Simulation summary

Crystal & Symmetry & Case & Functional & Remark & Result & measured \\
\hline
trigonal ordered Cd$_{0.25}$Hg$_{0.25}$Zn$_{0.5}$Se & #156 & under 2 GPa & DD-r²SCANH & - & calculated bandgap 1.41 eV & - \\
tetragonal KTlH$_{2}$Cl$_{4}$ & #97 & - & DFT-HSE06 & - & calculated direct gap E$_{g}$,dir 5.288 eV; harmonic mean of the directional hole effective masses 0.740 m0 & - \\
SrLaAg2Sn2 & P-3m1 & - & DFT-PBEsol & without LO-TO splitting & maximum zone-center phonon frequency (no LO-TO splitting) 162 cm⁻¹ & - \\
tetragonal Co$_{2}$HfSi$_{2}$ & #139 & - & WC & - & mean density of states in a window of roughly ±0.2 eV centred on E$_{F}$ 0.509 states/eV per atom & - \\
Hf2Mo2C3N & Pmmm & - & DFT-PBEsol & - & formation enthalpy -0.61 eV atom⁻¹ & - \\
Sn4ZnPbS2Te4 & Cm & - & PET-OMat-S (machine-learned potential) & - & lowest zone-center optical phonon frequency (negative if imaginary) 29.98 cm⁻¹ & - \\
rhombohedral CdSe & #160 & in the CdS lattice & DFT-HSE06 & - & calculated direct gap E$_{g}$,dir 1.866 eV & unstrained CdSe (α, P63mc): band gap = 1.74 eV (298 K) \\
ReO3-type WO$_{3}$ & - & biaxially strained by +2.4% in the (111) plane & DFT-PBEsol & without LO-TO splitting & maximum zone-center phonon frequency (no LO-TO splitting) 576 cm⁻¹ & - \\
FrAgCu2TeSe & Cm & 1 + 1 superlattice & DFT-PBEsol & - & one-third of the trace of the high-frequency dielectric tensor 5.863; long-wavelength index of refraction (isotropic average) 2.421 & - \\
Be4SO3 & Amm2 & -2% biaxial strain in the (001) plane & r²SCAN+D3(BJ) & - & volume per atom 8.5 Å³ per atom & - \\
NbAu & P4/mmm & - & MS2 & - & volume per atom 17.1 Å³ per atom & - \\
cubic YZr$_{3}$N$_{4}$ & #221 & - & DFT-PBEsol & - & lattice parameter a 4.617 Å; D$_{calc}$ 7.062 g cm⁻³; mean nearest-neighbour (NN) spacing 2.309 Å & - \\